* BaCu2In (R-3m): DFT (PBEsol) ab-plane ρ × λ 11.30 10⁻¹⁶ Ω m², VRH Poisson's ratio 0.321, polycrystalline longitudinal elastic wave velocity v$_{l}$ 3.430 km/s, v$_{t}$ (polycrystal) 1.761 km/s, θ$_{D}$^el 202.9 K